DFT results

Compound	Case	Theory	Remark	Δn$_s$ in the atomic sphere relative to the same atom without the defect
a-InGaZnO$_4$ (cooling rate 270 K/ps)	In atom (with a share of the trapped electrons; neighbours O at 2.11, 2.14 and 2.37 Å; nearest metal In at 3.08 Å; 1.81 Å from the defect) at an O vacancy (charge 0; the missing O was bonded to 2 In and 1 Ga; nearest metals In at 1.7 Å, In at 1.8 Å, Ga at 2.4 Å, Ga at 3.5 Å and In at 3.7 Å)	r²SCAN	a learned potential made the glass; includes a lasting rearrangement of the glass	0.18